Relaxed structures from a DFT study of V on Al's site at the threading screw (c-type) dislocation in AlN (P63mc)

They can include metastable forms and reference structures, such as a clean host or a free molecule. Learned potentials proposed many of the starting structures, and made any amorphous part.

The defect in the dipole's cell (Al335N336V, net moment 2 μB), relaxed in r2SCAN:
672
Lattice="17.0646 -18.8737 2.4891 20.2065 18.8737 -2.4891 0 0 9.9566" pbc="T T T"
N 26.644 11.684 -1.43
N 17.376 11.677 -1.332
N 15.839 14.337 -1.323
N 20.459 11.693 -1.211
N 23.554 11.692 -1.244
N 18.91 14.407 -1.111
N 22.007 14.403 -1.06
Al 14.232 9.892 -1.017
Al 26.673 9.882 -0.888
Al 15.803 7.225 -0.818
Al 25.125 7.186 -0.753
Al 17.353 9.888 -0.764
Al 15.796 12.548 -0.826
N 20.453 17.109 -0.813
Al 20.456 9.888 -0.656
Al 23.565 9.887 -0.697
Al 25.12 12.579 -0.686
Al 18.904 7.193 -0.642
Al 22.015 7.188 -0.617
Al 18.9 12.587 -0.63
Al 22.009 12.584 -0.582
Al 17.35 4.507 -0.546
Al 20.458 4.499 -0.451
Al 23.585 4.491 -0.498
Al 17.338 15.278 -0.53
Al 20.453 15.279 -0.403
Al 18.902 1.812 -0.213
Al 22.015 1.81 -0.192
N 31.334 1.927 -0.125
N 4.918 4.507 -0.116
Al 1.809 0.886 0.071
Al 4.902 0.884 0.079
Al 35.978 0.885 0.11
N 7.983 4.616 0.093
Al 14.12 -0.919 0.203
Al 23.526 -0.883 0.16
Al 7.942 0.928 0.244
Al 32.805 0.943 0.205
N 9.336 2.077 0.17
N 32.858 4.546 0.165
N 27.977 -2.043 0.282
Al 26.583 -0.878 0.351
N 9.601 7.207 0.406
Al 15.77 -3.576 0.497
Al 6.457 3.596 0.475
N 11.069 -4.496 0.593
Al 25.08 -3.595 0.558
N 11.161 4.506 0.59
N 29.755 4.556 0.603
N 11.157 9.891 0.553
N 29.787 -4.495 0.686
Al 11.065 1.501 0.673
Al 12.667 -3.525 0.821
Al 29.7 -1.449 0.774
Al 31.332 3.538 0.822
Al 7.981 6.349 0.808
N 12.712 7.206 0.765
Al 26.603 -6.341 0.913
Al 9.45 3.773 0.881
N 28.194 7.198 0.854
N 14.261 9.902 0.885
N 7.979 -4.483 1.045
Al 28.079 -3.751 0.981
N 28.594 1.823 1.039
N 12.874 1.964 1.041
N 26.634 9.878 1.011
N 31.496 -1.937 1.107
N 26.654 4.461 1.101
N 14.283 4.556 1.103
N 15.82 7.214 1.083
N 25.094 7.177 1.143
N 17.363 9.904 1.135
N 15.805 12.609 1.071
Al 11.133 -6.28 1.168
N 9.564 -1.734 1.212
Al 11.12 6.305 1.171
Al 29.802 6.306 1.237
N 20.455 9.893 1.245
N 23.546 9.891 1.203
N 25.091 12.596 1.216
Al 9.576 -8.984 1.299
Al 29.74 -6.293 1.282
N 4.902 -4.475 1.335
N 18.906 7.184 1.259
N 22.006 7.176 1.285
Al 12.675 9 1.325
N 18.906 12.609 1.27
N 21.999 12.601 1.317
N 17.349 4.476 1.354
N 23.567 4.455 1.407
Al 28.225 8.985 1.445
N 17.347 15.317 1.363
Al 8.017 -6.298 1.538
Al 9.565 -3.615 1.501
N 6.431 -1.774 1.518
Al 28.293 3.607 1.466
N 20.449 4.473 1.451
Al 14.222 11.692 1.479
N 20.449 15.305 1.495
Al 31.326 -3.663 1.632
N 34.407 -1.741 1.609
N 25.068 1.725 1.625
N 15.767 1.752 1.589
Al 12.705 3.683 1.562
Al 14.239 6.347 1.581
Al 26.68 6.279 1.613
Al 15.789 9.01 1.625
N 3.352 -1.769 1.655
N 18.874 1.771 1.687
N 21.97 1.771 1.708
Al 25.112 8.976 1.706
Al 17.338 11.695 1.746
Al 26.653 11.652 1.652
Al 15.76 14.399 1.733
Al 17.337 6.3 1.82
Al 18.896 8.992 1.801
Al 22.006 8.985 1.832
Al 23.556 11.681 1.833
Al 6.469 -3.608 1.905
Al 15.773 3.61 1.923
Al 20.45 6.294 1.92
Al 23.568 6.283 1.864
Al 20.447 11.687 1.865
N 17.301 -0.927 2.003
N 20.421 -0.924 2.007
N 1.801 0.926 1.973
N 4.904 0.931 1.984
N 35.954 0.934 2.006
Al 25.146 3.576 1.975
Al 18.881 14.388 1.964
Al 22 14.379 2.016
Al 3.358 -3.599 2.064
N 14.095 -0.972 2.123
N 23.524 -0.939 2.069
N 7.948 0.942 2.108
N 32.75 0.981 2.138
Al 18.885 3.604 2.089
Al 22.001 3.601 2.111
N 26.57 -0.981 2.237
Al 7.884 -0.886 2.215
Al 32.781 -0.926 2.22
Al 10.672 -0.718 2.197
Al 14.133 0.95 2.193
N 18.875 -14.373 2.315
N 18.871 -3.609 2.273
N 21.983 -3.617 2.305
Al 4.894 -0.91 2.325
Al 29.104 0.69 2.29
Al 17.31 0.913 2.349
Al 20.437 17.072 2.258
N 15.758 -14.365 2.394
N 20.429 -6.296 2.45
N 15.754 -3.613 2.393
Al 1.8 -0.907 2.36
Al 35.957 -0.904 2.353
Al 20.415 0.91 2.393
Al 23.484 0.903 2.403
N 10.975 0.998 2.432
N 6.476 3.622 2.38
N 17.322 -11.683 2.498
N 20.43 -11.679 2.478
N 18.877 -8.988 2.517
N 17.321 -6.295 2.493
N 25.091 -3.647 2.462
N 23.526 -11.648 2.605
N 15.773 -8.992 2.62
N 21.981 -8.982 2.558
N 23.541 -6.313 2.555
N 29.602 -0.996 2.572
Al 26.335 0.772 2.556
N 14.214 -11.658 2.666
N 25.101 -8.999 2.745
N 14.212 -6.331 2.684
N 12.638 -3.676 2.726
Al 15.74 -1.765 2.735
Al 18.864 -1.781 2.682
Al 21.965 -1.79 2.719
Al 3.354 1.783 2.661
Al 34.392 1.776 2.745
N 9.555 3.698 2.74
N 31.285 3.678 2.744
N 8.027 6.327 2.708
Al 20.424 -15.295 2.842
N 26.645 -6.332 2.813
N 28.174 -3.707 2.843
Al 6.436 1.786 2.767
Al 17.323 -15.292 2.852
N 12.65 -8.977 2.867
Al 20.423 -4.482 2.931
Al 25.036 -1.833 2.87
Al 14.219 -15.285 2.998
Al 18.879 -12.597 3.02
N 11.092 -11.65 2.958
Al 17.327 -4.477 2.973
Al 23.52 -4.501 3.03
Al 9.494 1.852 3.041
Al 4.909 4.485 2.959
Al 15.779 -12.59 3.11
Al 21.972 -12.588 3.075
Al 17.336 -9.896 3.134
Al 20.427 -9.89 3.107
Al 18.88 -7.185 3.074
Al 21.971 -7.185 3.111
N 11.085 -6.296 3.069
N 11.162 6.281 3.071
N 29.748 6.321 3.142
Al 23.514 -9.874 3.229
N 9.535 -8.981 3.198
Al 15.792 -7.199 3.188
N 29.778 -6.278 3.184
Al 14.243 -4.533 3.174
Al 28.122 -1.875 3.178
Al 7.978 4.523 3.225
Al 32.892 4.536 3.198
N 12.712 8.977 3.225
Al 12.682 -12.566 3.34
Al 14.236 -9.88 3.307
Al 25.067 -7.205 3.297
Al 26.597 -4.533 3.326
Al 12.726 -1.954 3.316
Al 31.36 1.938 3.283
N 28.193 8.995 3.346
N 7.955 -6.327 3.439
N 9.423 -3.721 3.371
N 28.092 3.773 3.364
N 14.264 11.682 3.377
Al 26.635 -9.878 3.483
Al 12.682 -7.192 3.465
N 31.29 -3.518 3.532
N 12.672 3.526 3.459
N 14.253 6.277 3.475
N 26.61 6.329 3.517
Al 9.568 7.194 3.477
N 15.81 8.983 3.523
Al 11.13 -9.879 3.599
Al 28.186 -7.189 3.599
N 25.083 8.993 3.608
Al 11.126 9.89 3.634
N 17.363 11.69 3.642
N 26.635 11.672 3.553
N 15.821 14.404 3.618
Al 11.101 -4.508 3.658
Al 11.076 4.499 3.687
Al 29.769 4.529 3.687
N 17.351 6.273 3.718
N 18.906 8.981 3.7
N 22 8.981 3.734
N 23.549 11.698 3.734
Al 9.568 -7.203 3.822
Al 29.701 -4.495 3.784
N 6.426 -3.575 3.814
N 10.963 -1.372 3.795
N 29.576 1.428 3.832
N 15.788 3.567 3.813
N 20.448 6.275 3.82
N 23.544 6.268 3.767
N 20.456 11.693 3.767
N 25.093 3.538 3.896
Al 12.665 7.194 3.855
Al 28.223 7.207 3.92
N 18.907 14.402 3.867
N 22.009 14.405 3.917
N 3.338 -3.571 3.963
N 18.888 3.576 3.987
N 21.985 3.571 4.011
Al 14.228 9.89 3.963
N 7.903 -0.867 4.062
N 32.764 -0.857 4.138
N 14.123 0.869 4.108
V 27.851 2.041 4.122
Al 26.664 9.878 4.094
Al 15.786 12.588 4.13
Al 7.966 -4.592 4.16
Al 9.286 -2.054 4.199
N 4.879 -0.876 4.224
N 35.945 -0.872 4.247
N 17.303 0.879 4.241
Al 14.199 4.491 4.156
Al 26.612 4.602 4.222
Al 15.779 7.196 4.159
Al 25.097 7.219 4.227
Al 17.34 9.89 4.209
N 20.469 17.107 4.159
Al 31.098 -1.745 4.295
N 1.79 -0.878 4.259
N 20.407 0.878 4.291
N 23.469 0.866 4.303
Al 12.456 1.768 4.265
Al 18.889 7.192 4.334
Al 20.449 9.888 4.322
Al 23.555 9.896 4.282
Al 18.897 12.584 4.348
Al 25.118 12.583 4.292
Al 4.899 -4.502 4.413
N 26.397 0.714 4.384
Al 17.315 4.498 4.428
Al 22.001 7.191 4.361
Al 22.006 12.587 4.396
Al 17.343 15.274 4.448
Al 20.435 4.501 4.526
Al 23.55 4.494 4.473
N 15.804 -1.821 4.63
N 18.888 -1.811 4.581
N 21.992 -1.819 4.618
Al 34.347 -1.794 4.633
N 3.382 1.81 4.561
Al 15.703 1.807 4.608
N 34.446 1.832 4.641
Al 20.457 15.278 4.572
N 20.429 -15.261 4.743
Al 3.344 -1.806 4.739
Al 6.43 -1.808 4.654
N 6.521 1.809 4.668
N 17.316 -15.259 4.752
N 20.438 -4.502 4.832
N 25.098 -1.87 4.766
Al 18.85 1.811 4.758
Al 21.945 1.809 4.798
Al 24.985 1.796 4.82
N 14.199 -15.25 4.896
N 18.88 -12.577 4.92
N 17.332 -4.505 4.873
N 23.551 -4.522 4.933
N 9.706 1.856 4.898
N 4.942 4.498 4.862
N 15.765 -12.57 5.01
N 21.989 -12.571 4.976
N 17.332 -9.894 5.034
N 20.436 -9.886 5.008
N 18.884 -7.195 4.974
N 21.992 -7.195 5.012
N 28.285 -1.874 5.026
Al 1.821 0.886 5.049
N 23.544 -9.878 5.128
N 15.79 -7.222 5.087
N 14.268 -4.609 5.07
Al 17.344 -0.88 5.076
Al 20.434 -0.885 5.086
Al 4.936 0.881 5.068
Al 35.992 0.89 5.074
N 31.526 2.06 5.148
N 8.062 4.515 5.115
N 32.914 4.62 5.095
Al 17.313 -17.088 5.157
N 12.656 -12.53 5.233
N 14.214 -9.87 5.206
N 25.108 -7.209 5.195
N 26.676 -4.53 5.219
N 12.911 -2.069 5.15
Al 14.304 -0.923 5.229
Al 23.54 -0.898 5.151
Al 8.132 0.923 5.173
Al 32.942 0.931 5.233
Al 26.694 -0.991 5.318
Al 18.876 -14.395 5.393
N 26.671 -9.888 5.382
N 12.652 -7.197 5.367
Al 18.887 -3.579 5.353
Al 21.987 -3.588 5.383
N 9.614 7.195 5.375
Al 15.773 -14.392 5.472
N 11.096 -9.874 5.5
N 28.237 -7.201 5.498
Al 20.433 -6.281 5.529
Al 15.792 -3.592 5.46
Al 6.481 3.579 5.469
N 11.159 9.884 5.533
Al 17.335 -11.696 5.576
Al 20.428 -11.69 5.556
Al 18.885 -8.987 5.594
Al 21.976 -8.982 5.64
Al 17.342 -6.285 5.568
Al 23.532 -6.293 5.639
N 11.089 -4.497 5.558
Al 25.082 -3.612 5.567
Al 11.181 -1.497 5.648
N 11.182 4.502 5.581
N 29.721 4.505 5.588
Al 14.239 -11.671 5.738
Al 23.515 -11.673 5.693
Al 15.799 -8.999 5.701
N 9.538 -7.194 5.723
N 29.802 -4.498 5.679
Al 29.78 1.551 5.683
Al 25.082 -8.992 5.825
Al 14.27 -6.343 5.778
Al 9.583 3.528 5.802
Al 8.021 6.293 5.779
N 12.708 7.193 5.751
N 28.186 7.212 5.821
Al 12.684 -8.987 5.946
Al 26.638 -6.303 5.887
Al 12.799 -3.767 5.856
Al 28.197 -3.54 5.912
Al 31.445 3.776 5.86
N 14.263 9.886 5.862
Al 11.135 -11.668 6.047
N 9.373 -1.958 6.011
N 27.939 1.939 6.03
N 14.27 4.488 6.038
N 26.644 9.902 5.994
N 15.84 12.556 6.032
Al 11.13 -6.298 6.133
N 7.965 -4.548 6.065
N 26.595 4.563 6.121
N 15.813 7.191 6.055
N 25.08 7.213 6.127
N 17.369 9.881 6.109
N 12.684 1.738 6.204
Al 11.118 6.285 6.161
Al 29.783 6.308 6.208
N 18.906 7.18 6.235
N 20.457 9.893 6.223
N 23.545 9.905 6.182
N 18.917 12.599 6.25
N 25.104 12.608 6.192
Al 9.576 -8.987 6.274
Al 29.738 -6.28 6.273
N 4.9 -4.469 6.313
N 31.295 -1.696 6.255
N 17.347 4.479 6.331
N 21.999 7.185 6.262
Al 12.677 8.988 6.303
N 22.007 12.604 6.296
N 20.448 4.474 6.428
N 23.542 4.475 6.372
Al 28.232 8.999 6.424
Al 14.238 11.675 6.447
N 17.381 15.303 6.357
Al 8.011 -6.338 6.541
Al 9.543 -3.678 6.529
N 34.448 -1.768 6.537
N 15.815 1.779 6.512
Al 12.683 3.619 6.493
Al 28.171 3.691 6.547
Al 14.233 6.302 6.534
N 20.471 15.303 6.471
Al 31.297 -3.59 6.562
N 3.368 -1.765 6.64
N 6.478 -1.745 6.55
Al 26.662 6.349 6.624
Al 15.789 8.992 6.598
Al 26.678 11.688 6.631
N 18.889 1.774 6.66
N 21.983 1.77 6.698
N 25.054 1.773 6.686
Al 25.112 9.006 6.692
Al 17.358 11.663 6.723
Al 15.836 14.301 6.727
Al 17.338 6.299 6.798
Al 23.559 6.299 6.843
Al 18.901 8.984 6.779
Al 22.008 8.991 6.811
Al 20.458 11.684 6.844
Al 23.567 11.692 6.812
Al 6.474 -3.603 6.884
N 1.826 0.926 6.949
Al 15.779 3.613 6.9
Al 20.45 6.294 6.898
Al 18.912 14.377 6.945
Al 3.362 -3.597 7.045
N 17.344 -0.927 6.982
N 20.445 -0.923 6.987
N 23.562 -0.929 7.047
N 4.947 0.932 6.963
N 35.994 0.935 6.978
Al 25.106 3.624 6.979
Al 22.019 14.38 6.994
N 17.332 -17.058 7.055
N 14.299 -0.938 7.095
N 8.155 0.979 7.092
N 32.946 0.952 7.099
Al 18.889 3.605 7.064
Al 22 3.603 7.094
N 26.748 -0.997 7.218
Al 8.11 -0.944 7.16
Al 32.992 -0.875 7.231
Al 30.188 -0.663 7.245
Al 11.577 0.716 7.184
Al 14.363 0.889 7.206
Al 26.677 0.923 7.233
Al 20.479 17.069 7.242
N 18.886 -14.374 7.293
N 18.886 -3.61 7.253
N 21.997 -3.615 7.283
Al 1.818 -0.907 7.338
Al 4.931 -0.908 7.307
Al 35.993 -0.904 7.325
Al 17.349 0.914 7.324
N 15.774 -14.36 7.372
N 20.438 -6.298 7.429
N 15.776 -3.617 7.366
N 11.269 -1.001 7.414
Al 20.435 0.911 7.374
Al 23.532 0.909 7.405
N 6.497 3.619 7.364
N 17.331 -11.68 7.476
N 20.441 -11.684 7.457
N 18.884 -8.989 7.495
N 21.992 -8.99 7.539
N 17.331 -6.298 7.469
N 23.55 -6.307 7.538
N 25.109 -3.627 7.462
N 29.879 1.079 7.469
N 23.55 -11.678 7.589
N 14.23 -11.637 7.638
N 15.781 -8.986 7.6
Al 3.381 1.783 7.635
N 25.107 -9.004 7.722
N 14.227 -6.32 7.678
N 12.695 -3.694 7.715
Al 18.891 -1.781 7.665
Al 21.995 -1.786 7.692
Al 6.508 1.769 7.702
N 9.613 3.681 7.708
N 31.353 3.741 7.707
N 8.04 6.337 7.671
Al 17.334 -15.291 7.831
Al 20.439 -15.296 7.82
N 12.651 -8.974 7.846
N 26.661 -6.338 7.778
N 28.232 -3.671 7.818
Al 15.811 -1.782 7.756
Al 25.115 -1.781 7.811
Al 34.468 1.794 7.766
N 11.094 -11.656 7.949
Al 17.34 -4.483 7.948
Al 20.436 -4.482 7.909
Al 4.921 4.478 7.941
Al 14.236 -15.272 7.965
Al 18.886 -12.597 7.999
N 11.09 -6.273 8.034
Al 23.533 -4.489 8.014
Al 12.755 -1.849 8.023
Al 31.444 1.897 8.018
Al 15.788 -12.583 8.085
Al 21.984 -12.597 8.057
Al 17.341 -9.894 8.114
Al 20.433 -9.893 8.086
Al 18.887 -7.186 8.053
Al 21.98 -7.187 8.09
N 11.166 6.302 8.062
N 29.749 6.309 8.1
Al 23.527 -9.891 8.206
N 9.54 -8.965 8.175
Al 15.803 -7.196 8.175
N 29.783 -6.297 8.174
Al 14.272 -4.519 8.202
Al 8.007 4.537 8.154
Al 32.926 4.54 8.233
N 12.715 8.988 8.202
Al 12.715 -12.523 8.33
Al 14.244 -9.866 8.287
Al 25.078 -7.206 8.268
Al 26.628 -4.537 8.256
Al 9.523 1.959 8.294
N 28.198 8.986 8.324
N 14.268 11.678 8.348
Al 12.685 -7.185 8.439
N 7.997 -6.269 8.435
N 31.435 -3.694 8.435
N 9.576 -3.522 8.426
Al 28.142 -1.942 8.396
N 28.244 3.549 8.421
N 12.827 3.726 8.362
N 14.294 6.331 8.435
Al 26.637 -9.89 8.459
N 26.656 6.275 8.517
Al 9.569 7.198 8.46
N 15.823 8.998 8.499
Al 11.129 -9.873 8.58
Al 28.19 -7.196 8.583
Al 11.149 4.514 8.647
N 25.098 8.979 8.59
Al 11.124 9.886 8.611
Al 11.173 -4.494 8.656
Al 29.77 -4.504 8.742
Al 29.836 4.523 8.674
N 17.366 6.281 8.7
N 23.555 6.266 8.743
N 18.916 8.978 8.681
N 22.006 8.98 8.712
Al 9.585 -7.185 8.813
N 6.46 -3.56 8.775
N 11.287 1.373 8.779
N 15.823 3.58 8.81
N 20.46 6.274 8.799
Al 12.682 7.208 8.821
N 3.361 -3.571 8.944
N 29.901 -1.304 8.854
N 25.115 3.569 8.864
Al 28.241 7.194 8.913
N 18.913 3.576 8.964
N 22.012 3.575 8.993
Al 8.048 -4.484 9.119
N 8.12 -0.863 9.074
N 32.98 -0.859 9.081
N 14.347 0.871 9.053
N 26.788 0.889 9.149
Al 28.536 1.754 9.129
Al 31.576 -2.017 9.245
Al 9.786 -1.762 9.228
N 1.824 -0.878 9.237
N 4.939 -0.875 9.2
N 36.007 -0.874 9.224
N 17.368 0.881 9.223
Al 12.962 2.057 9.186
Al 26.717 4.48 9.175
Al 14.282 4.597 9.155
N 20.457 0.882 9.272
N 23.578 0.88 9.292
Al 4.932 -4.49 9.389
N 3.359 1.812 9.534
Al 6.539 -1.8 9.57
N 18.869 -1.806 9.565
N 21.985 -1.811 9.592
N 6.444 1.826 9.597
Al 15.816 1.813 9.65
N 17.33 -15.257 9.731
N 20.442 -15.261 9.719
Al 3.385 -1.805 9.71
N 15.732 -1.805 9.657
N 25.084 -1.811 9.706
Al 34.455 -1.801 9.668
Al 25.205 1.792 9.656
N 34.417 1.818 9.664
N 20.429 -4.497 9.81
N 14.22 -15.243 9.87
N 18.883 -12.574 9.898
N 17.31 -4.495 9.851
N 23.542 -4.509 9.911
N 12.552 -1.853 9.88
N 15.772 -12.562 9.986
N 21.993 -12.576 9.956
N 17.326 -9.882 10.014
N 20.434 -9.884 9.986
N 18.876 -7.189 9.954
N 21.985 -7.191 9.988
Al 17.34 -17.087 10.137
N 23.539 -9.882 10.102
N 15.768 -7.19 10.072
N 14.191 -4.51 10.092
Al 17.312 -0.877 10.065
Al 20.427 -0.883 10.062
N 12.676 -12.527 10.226
N 14.214 -9.861 10.185
N 25.089 -7.228 10.167
N 26.615 -4.606 10.15
N 12.639 -7.186 10.336
Al 18.875 -3.576 10.33
Al 15.787 -14.382 10.449
Al 18.886 -14.393 10.371
N 26.668 -9.887 10.361
Al 21.978 -3.581 10.361
Al 20.431 -11.69 10.534
N 11.096 -9.87 10.475
N 28.223 -7.204 10.485
Al 20.428 -6.277 10.507
Al 17.337 -11.688 10.555
Al 18.882 -8.982 10.573
Al 21.974 -8.98 10.615
Al 17.332 -6.275 10.55
Al 23.526 -6.29 10.611
Al 14.25 -11.66 10.726
Al 23.52 -11.676 10.662
Al 15.791 -8.979 10.68
N 9.542 -7.187 10.71
Al 14.231 -6.289 10.75
Al 25.072 -9.002 10.801
Al 12.682 -8.976 10.923
Al 11.136 -11.667 11.018
N 17.319 -17.06 12.037
